With r2SCAN+D3(BJ)-ATM, we obtain for Ti3RuCu4 (P4/mmm) a N(E) within ~0.2 eV of EF of 0.402 states/eV per atom, a spin polarisation of the electronic states near the Fermi level of 3.15 % and a maximum local spin moment of 0.411 μB.
Calculations on Ti2MoPt (Fm-3m) with BEEF-vdW yield a volume of 16 Å³ per atom.
With GFN1-xTB (tight binding), we obtain for BeAg2I3Br (Cm) a B0 of 19 GPa.
Calculations on alpha-tetraphosphorus pentasulfide with HSE06+D3(BJ) yield a calculated minimum vertical band gap of 3.284 eV.
Calculations on YAuP (P-6m2) with DFT (PBEsol) yield a wavenumber of the lowest-lying optical phonon at the Brillouin zone centre (negative if imaginary) of 28.79 cm-1.
With RPA@r2SCAN, we obtain for SrPd2SiP (I4mm) an E_f of -0.8 eV/atom.
Calculations on Ca2ZnNSb (P4/mmm) with r2SCAN meta-GGA yield a volume of 20 Å³ per atom.
With rVV10, we obtain for AsPS3 (Pc) a conduction-band effective mass of 1.16 m₀.
With DFT (PBEsol), we obtain for WPt2Ni2 (C2/m) an E_f of -0.3 eV/atom.
With r2SCAN meta-GGA, we obtain for InAl3P2As2 (P3m1) a volume of 23 Å³ per atom.
Calculations on NiCu3Ag2 (P-3m1) (under uniaxial strain of -1% in the [0001] direction) with DFT (PBEsol) yield a wavenumber of the lowest-lying optical phonon at the Brillouin zone centre (negative if imaginary) of 52.67 cm-1.
With HSEsol, we obtain for zinc-blende ZnS (F-43m) (-3% biaxial strain in the (111) plane, other dimensions held) a calculated electronic band gap of 3.4 eV. In the lab, unstrained ZnS (zincblende, F-43m) shows a band gap of 3.66 eV (300 K).